DFT (PBEsol) gives ordered ZrNbAl0.75Ga0.25 (Amm2) a formation energy per atom of -0.3 eV atom⁻¹. r2SCAN+rVV10 predicts that LuH2Cl (R-3m) has a cell volume per atom of 13 Å³ per atom. r2SCAN+rVV10 gives LiSbS (P21/m) a cell length a of 4.450 angstrom, a cell length b of 4.372 angstrom, a unit-cell edge length c of 7.083 angstrom, a mass density of 3.875 g/cm³, an average nearest-neighbour interatomic distance of 2.438 angstrom and a lattice parameter β (conventional cell) of 90.57 deg. DFT (PBEsol) gives GeSe2 (Pa-3) (cell parameters taken from PbSe2) a computed Eg^dir of 0.438 eV. In the lab, unstrained GeSe2 (P21/c) shows a band gap of 2.5 eV (crystalline).